compound  space group  case  theory  DOS within ~0.4 eV of E_F [states/eV per atom]
Y4Hf2As5P  Cm  -1.2% uniaxial strain along [010]  BEEF-vdW  0.289